Calculated properties

otherwise H-covered Si(001)-2×1, with its top layer of Ge, band of the symmetric stretch of H bonded to B and Ge (mixed with the antisymmetric stretch of H bonded to B and Ge; one mode per cell) at the reacting site after the step B2H6(g) → BH3* + BH3(g) (at the two atoms of one dimer (bare Ge and bare Ge)), 2.4 nm² cell by r²SCAN+rVV10 (remark: the product may have lower forms) -> harmonic wavenumber 1578 cm-1, harmonic wavenumber with D in place of H 1132 cm-1
amorphous SiO2 with 4.1 OH per nm², band of the bend of OH bonded to Si (one mode per cell) at the reacting site after the step O-H* + SiPh(OMe)3 → O-SiPh(OMe)2* + MeOH, 1.5 nm² cell by DFT (PBEsol) (remark: such values missed their lab check in r2SCAN+rVV10; one small patch, and a learned potential made the glass; the product may have lower forms) -> harmonic wavenumber 1072 cm-1
α-Al2O3 (R-3c), Zr on Al's site next to interstitial H, charge -2, C3 symmetry, local vibrational mode: the highest of 2, an asymmetric Al-H-Zr stretch by RPBE at r²SCAN's lattice (remark: rough, as the stretch pulls hard on its neighbours) -> harmonic wavenumber 2384 cm-1
hydroxylated (-111) face of monoclinic-phase HfO$_{2}$ with singly coordinated OH at 2.3 nm⁻² and bridging OH at 2.3 nm⁻², band of the bend of OH bonded to two Hf (the higher in wavenumber of 2 such; one mode per cell) at the reacting site after the step O-H* + SiMe2(NMe2)2 → O-SiMe2(NMe2)* + HNMe2, slab model with a cell area of 1.3 nm² by rev-vdW-DF2 (remark: such values missed their lab check in r2SCAN+rVV10; the product may have lower forms) -> harmonic wavenumber 929 cm-1
β-Si3N4(0001) with 6.0 NH2 and 6.0 NH per nm², gain peak (mostly the bend of NH bonded to two Si) in the infrared difference spectrum (after less before, reacting groups only, field normal to the surface, 20 cm-1 line width) of the step N-H* + SiMe2(NMe2)2 → N-SiMe2(NMe2)* + HNMe2, 1.5 nm² cell by r²SCAN+rVV10 (remark: such values missed their lab check in r2SCAN+rVV10; the product may have lower forms) -> harmonic wavenumber 1258 cm-1
hydrogen-terminated germanium (100)-(2×1) with one hydrogen atom at each end of every dimer, band of the rock of CH3 bonded to C (mixed with the rock of CH3 bonded to N; the highest in wavenumber of 4 such; 3 modes per cell) at the reacting site after the step Ge-H* + Hf(NEtMe)4 → Ge-Hf(NEtMe)3* + HNEtMe, slab model with a cell area of 1.3 nm² by r²SCAN+rVV10 (remark: the product may have lower forms) -> harmonic wavenumber (intensity-weighted mean) 1081 cm-1